Computed values

formula & symmetry & theory & Im ε$_{inter}$ at ħω = 0.5 eV & Im ε$_{inter}$ at ħω = 0.75 eV & Im ε$_{inter}$ at ħω = 1 eV & Im ε$_{inter}$ at ħω = 1.25 eV & Im ε$_{inter}$ at ħω = 1.5 eV & Im ε$_{inter}$ at ħω = 2 eV \\
\hline
Al$_2$Zr$_3$ & P4$_2$/mnm, No. 136 & r2SCAN meta-GGA & 78 & 39 & 28 & 22 & 16 & 13 \\
ErS$_2$ & P4/nmm, No. 129 & r2SCAN meta-GGA & 5.6 & 1.5 & 0.75 & 0.71 & 0.81 & 0.90 \\